film of TiAl3 on β-Ga2O3(100)
functional: r2SCAN
interface energy: -2.25 J/m²

Pt3Ga on AlGaAs2(001)
functional: r2SCAN
interface energy: 0.04 J/m²

film of C49-TiSi2 on N-terminated diamond(001)
functional: r2SCAN
interface energy: 2.17 J/m²

film of NiSi on Si(111), with segregated As
functional: r2SCAN
interface energy: 1.10 J/m²

film of Sc on InAlAs2(001)
functional: r2SCAN
interface energy: -2.24 J/m²

film of Zr5Ge3 on Si(110)
functional: r2SCAN
interface energy: 0.36 J/m²

film of Rh2Sb on β-Ga2O3(001)
functional: r2SCAN
interface energy: 1.66 J/m²

film of HfGe2 on CdSe(10-10)
functional: r2SCAN
interface energy: -0.17 J/m²

film of HfB2 on InP(001)
functional: r2SCAN
interface energy: 1.49 J/m²

NiSb on CdTe(001)
functional: r2SCAN
interface energy: 0.71 J/m²

film of NbAu2 on GaAs(001)
functional: r2SCAN
interface energy: 1.13 J/m²

film of Y5Ge3 on In2AsP(110)
functional: r2SCAN
interface energy: -1.16 J/m²

film of LaPd3 on O-terminated diamond(001)
functional: r2SCAN
interface energy: -3.22 J/m²

film of ZrC on InGaAs2(110)
functional: r2SCAN
interface energy: 0.46 J/m²

film of ScNi2Ga on 4H-SiC(0001)
functional: r2SCAN
interface energy: 1.15 J/m²

film of SrSi on AlGaAs2(001)
functional: r2SCAN
interface energy: -0.56 J/m²